crystal  space group  system  theory  remark  result
gas-phase reaction Hf(NMe2) → Hf + NMe2  -  -  a collision-limit estimate on CCSD(T)//PBE0-D3(BJ)  not checked against measurements; spin-orbit coupling is treated only roughly  upper limit of log10 k∞ (k∞ in s⁻¹) at 200 °C -22.4; upper limit of log10 k∞ (k∞ in s⁻¹) at 300 °C -15.6; upper limit of log10 k∞ (k∞ in s⁻¹) at 400 °C -10.8
the transition state of the gas-phase reaction MoH2Cp2 + B(OH)(OSiH3)2 → MoH(OB(OSiH3)2)Cp2 + H2  -  singlet path; second reactant: a molecular model of boron's hydroxyl; surface modeled: silica  ωB97X-D3(BJ)  -  length of the Mo-H bond being cleaved 2.32 Å; Mo–H Mayer BO (bond being broken) 0.23; length of the H-O bond being cleaved 1.79 Å; H–O Mayer BO (bond being broken) 0.00; incipient Mo–O bond distance 2.74 Å; Mo–O Mayer bond order (forming bond) 0.16
Al3Ni2 (01-11) surface  P-3m1  outer planes as cut: Al/Al/Ni/Al at depths of 0.0/1.1/1.4/1.9 Å, axes: 4.0 × 4.0 × 4.9 Å  RPBE//rev-vdW-DF2  not checked against measurements  work function Φ 4.46 eV
Cl-doped β-Ga2O3 (C2/m, 2.78% of O sites substituted, 1.6×10²¹ cm⁻³)  -  periodic supercell, dopant charge state q = 0, site next to 3 Ga (1 on tetrahedral sites), undoped r2SCAN cell parameters, site point group m, SOC not included  LAK on r²SCAN geometries  not checked against measurements  height of the Fermi level above the conduction band bottom for rigid-band doping of the pure crystal to the same free-electron density 1.339 eV; rigid-band density of states at the Fermi level of the undoped host at the same electron concentration 2.3e+21 per eV per cm³
an isolated pair of neutral Xe and La atoms  -  lowest electronic state found, relative to the separate atoms  scalar-relativistic PBE0  not checked against measurements  interatomic potential at 1.4 Å 90.28 eV; interatomic potential at 1.5 Å 65.74 eV; interatomic potential at 1.6 Å 47.41 eV; interatomic potential at 1.8 Å 24.40 eV; interatomic potential at 2 Å 12.54 eV; interatomic potential at 2.2 Å 6.463 eV
CsCl-type RuAl bicrystal with S-for-Al substitution at its Σ5 (210)[001] symmetric tilt boundary  -  0.84 solute atoms/nm²  PBEsol + Landauer transport  the same calculation in r2SCAN missed its lab check on pure metals' clean boundaries; may not be converged  added area-specific resistance vs. the undoped boundary 0.23 fΩ m²; Sharvin-corrected specific resistance 1.93 fΩ m²; 1 − T̄ (T̄ = mean electron transmission probability) 72.1 %; Landauer conductance per unit cross-sectional area 0.3735 ×10¹⁵ S/m²
polar o-ZrO2 with 3.12% of the cations replaced by Mg and 1.56% of the O sites left vacant as compensation  -  (111) film, +3% biaxial strain, one Zr31MgO63 SQS  PBEsol  not checked against measurements; the polar phase is strongly distorted  orientationally averaged static dielectric constant, clamped cell 34.5; low-frequency dielectric constant along the growth direction at constant strain 36.9; mean electronic dielectric constant 5.40; ε_11^S (static, a = long axis) 22.7; strain-clamped static dielectric constant ε_bb 38.3; polar-axis (c) static dielectric constant, strain-clamped 42.5
low-density non-crystalline InGaZnO4 (mass density 5.24 g/cm³)  -  O atom (bonded to 1 In, 1 Ga and 1 Zn; 3.10 Å from the defect) at interstitial H (charge +1; as a hydroxyl; nearest metals In at 2.6 Å, In at 2.7 Å, Ga at 3.0 Å, Ga at 3.1 Å and Zn at 3.1 Å)  r²SCAN  not checked against measurements; a learned potential made the glass; without the cell's charged background, about 0.2 eV higher per unit of positive charge; with the core hole its sign may differ  initial-state O 1s core-level binding energy shift relative to the O average in the defect-free film 0.40 eV; ΔE_B(O 1s, initial state) with respect to the same site in the defect-free cell 0.10 eV
α-quartz SiO2  -  pair made of a missing Si atom and Si-site P, charge -3, atom: P with 4 O at 1.46 to 1.60 Å, part of the defect  r²SCAN  -  P Bader charge q (ground state) 3.73 e
gaseous SeOF  -  name: fluorooxoselenium  binary-encounter-Bethe (BEB) theory on Hartree-Fock orbitals with an ωB97M-V threshold  not checked against measurements  total electron impact ionisation cross-section at 12 eV 0.126 Å²; total electron impact ionisation cross-section at 15 eV 0.457 Å²; total electron impact ionisation cross-section at 20 eV 1.30 Å²; total electron impact ionisation cross-section at 30 eV 2.97 Å²; total electron impact ionisation cross-section at 50 eV 4.63 Å²; total electron impact ionisation cross-section at 70 eV 5.21 Å²
Sr-site-substituted SrTiO3 in the perovskite structure (4 Ca per 8 f.u.)  -  one quasi-random cell, (001) film at -3% biaxial strain, space group P42mc, pseudocubic axes a ≤ b, single domain at 0 K and fixed strain  LDA  the same calculation in r2SCAN+rVV10 missed its lab check; the perovskite cell's tilts and polarity may come from its cation order; for one orientation of the dopants; the cell is polar, so this may be a frozen ferroelectric's response; r2SCAN+rVV10 missed a lab check of how strain shifts anatase's soft mode; omits the quantum motion that keeps real SrTiO3 non-polar  change in out-of-plane polarization from 0 to 1 MV/cm, for the softer sign of the field 2.97 μC/cm²; stored energy density U (E = 1 MV/cm, out of plane, softer polarity) 1.52 J/cm³
gas-phase dissociative electron attachment e⁻ + Ga(NEt2)3 → Ga(NEt2)2⁻ + NEt2  -  -  PBE0-D3(BJ)//ωB97X-D3(BJ)  not checked against measurements  thermochemical reaction threshold ΔE(0 K) 1.48 eV
Al7InN8  Cm  Al-site Ti, ordered-alloy cell, site 4b, N coordination number 4, mean interatomic distance to these N atoms 1.90 Å  r²SCAN with HSE06 band edges  this method missed its lab check on levels  zero-phonon line energy E_ZPL for capture of a hole by the defect with charge 0 3.60 eV; structural relaxation energy after a defect of charge 0 captures a hole 0.78 eV; mean energy of the phonons coupled to hole capture by a centre of charge 0 81 meV; S (Huang–Rhys, lower bound) for h⁺ capture at q = 0 9.6; classical activation energy for non-radiative capture of a hole by the defect with charge 0 2.54 eV; luminescence band width at 300 K for capture of a hole by the defect with charge 0 0.62 eV
H atom loss from gaseous HfH4 to form HfH3  -  -  r²SCAN-D4//ωB97X-D3(BJ)  not checked against measurements  D_0 3.26 eV
corundum (Al2O3)  -  O-site F, charge +1, atom: Al with 5 O at 1.83 to 1.95 Å and 1 F at 1.94 Å, 1.9 Å from the defect  r²SCAN ΔSCF  such values missed their lab check, which had only other elements  Al 2p binding energy shift with respect to the pristine bulk 0.79 eV; initial-state Al 2p binding-energy shift with respect to the pristine crystal 0.75 eV; screening contribution to the Al 2p binding-energy shift with respect to the pristine crystal 0.04 eV
amorphous In-Ga-Zn-O (In:Ga:Zn = 5:1:6)  -  O atom (bonded to 2 In and 2 Zn at 1.99 to 2.19 Å), pristine, quenched model 4  r²SCAN with semicore states  such values missed their lab check; a learned potential made the glass  ¹⁷O quadrupolar coupling constant C_Q 2.95 MHz
beta-Si3N4  P63/m  Hf on Si's site, charge -1, spin 1/2, about Cs symmetry, nucleus: Si with 4 N at 1.72 to 1.74 Å, 4.6 Å from the atom with the most spin  HSE06  -  site spin magnetisation (Voronoi-cell integration) 0.020 electrons; N_s↑ − N_s↓ in the atom's PAW sphere 0.007 electrons; p-orbital spin population in the atom's PAW sphere 0.010 electrons; d-orbital spin population in the atom's PAW sphere 0.002 electrons
amorphous SiO2 with one OH group to six Si (modelled as Si36O75H6)  -  one Xe atom, at one cell's bottleneck, in a ring of 9 Si and 9 O atoms, centred 0.57 Å from the nearest atom of the undisturbed glass, closest contact Xe to H 2.67 Å  rev-vdW-DF2 on r²SCAN+rVV10 geometries  not checked against measurements; the glass is a bond-switching model  E_a for permeation (highest transition state on the easiest route through the glass vs. the free gas) 2.92 eV; percolation barrier for diffusion through the glass, measured from the deepest site 3.16 eV
amorphous In-Zn mixed oxide with a molar In-to-Zn ratio of 1:2  -  O atom (bonded to 3 In and 2 Zn; to 2 In and 2 Zn without the defect; 3.06 Å from the defect) at an O vacancy (charge 0; the missing O was bonded to 2 In and 3 Zn; nearest metals Zn at 2.0 Å, In at 2.0 Å, Zn at 2.1 Å, In at 2.2 Å and Zn at 2.5 Å)  LAK on r²SCAN geometries  such values missed their lab check; a learned potential made the glass; it may ionize in a larger cell  ¹⁷O quadrupolar coupling constant C_Q 2.09 MHz
bare TiSi2(001) in the C54 phase  -  trichloro(cyclopentadienyl)hafnium adsorbed, slab cell with a surface area of 1.57 nm²  transition-state theory on rev-vdW-DF2//r²SCAN+rVV10  not checked against measurements; includes a rearrangement of the surface; the slab has a lower form  Arrhenius activation energy E_a,des for desorption of the intact molecule, T = 250 °C 2.61 eV; log10 k_des (k_des in s⁻¹) for desorption of the intact molecule at 150 °C -11.7; log10 k_des (k_des in s⁻¹) for desorption of the intact molecule at 250 °C -5.8; log10 k_des (k_des in s⁻¹) for desorption of the intact molecule at 350 °C -1.8; log10 k_des (k_des in s⁻¹) for desorption of the intact molecule at 450 °C 1.1
CH3NCH2(ads) on Mo(110)  -  -  detailed balance with unit sticking on RPBE//rev-vdW-DF2  the same calculation in rev-vdW-DF2 missed its lab check on binding energies  log10 of the thermal desorption rate constant k_des in s⁻¹ at 200 °C 1.0; log10 of the thermal desorption rate constant k_des in s⁻¹ at 300 °C 3.9; log10 of the thermal desorption rate constant k_des in s⁻¹ at 400 °C 5.9
free-standing (010) slab of polar orthorhombic (Pca21) HfO2 with 6 cation layers  -  polar axis along c, 3 H2O adsorbed on each surface per 26 Å² cell  r²SCAN+rVV10  not checked against measurements; some molecules are loosely bound and turn easily; sensitive to the arrangement of H  ECoN in cation layer 1 (numbered from the side with the higher vacuum level) 6.8; ECoN in cation layer 2 (numbered from the side with the higher vacuum level) 6.8; ECoN in cation layer 3 (numbered from the side with the higher vacuum level) 6.8; ECoN in cation layer 4 (numbered from the side with the higher vacuum level) 6.8; ECoN in cation layer 5 (numbered from the side with the higher vacuum level) 6.8; ECoN in cation layer 6 (numbered from the side with the higher vacuum level) 6.8
Si0.5Ge0.5(100), with OH on each dimer's Si and H on its Ge, on alternate sides of the row  -  etch step (*Ge)(*GeH)(*Si)Si(OH) + HF(g) + HF(g) → (*GeH)(*Si)SiF(OH) + *GeH + HF(g) (HF breaking the Si-Ge back bond, with a second HF as the proton's relay), at the Si that starts bonded to O at 1.66, Si at 2.36, Ge at 2.39 and Ge at 2.47 Å, whose 2.39 Å bond breaks, 1.22 nm² cell  HSE06-D3(BJ)//r²SCAN+rVV10  r2SCAN+rVV10 missed its lab check on barriers; one random arrangement of the alloy  E(TS) − E(adsorbed reactants) 1.84 eV; energy of the transition state with respect to the infinitely separated reactants 0.52 eV; backward barrier from the surface-bound products 1.44 eV
uncoated Cu2O(111) substrate  -  ordered monolayer of the carboxylic acid C7H5F9O2 (R-COOH → RCOO* + H*, R = 1H,1H,2H,2H-perfluorohexyl, H* on a surface anion), 1-molecule cell, 1.61 molecules/nm²  r²SCAN+rVV10 on rev-vdW-DF2 geometries  this kind of calculation missed its lab check; such changes were mostly too negative; a non-stoichiometric surface may be more stable; includes a rearrangement of the surface  Φ_coated − Φ_uncoated (step in E_vac at zero band bending) -0.59 eV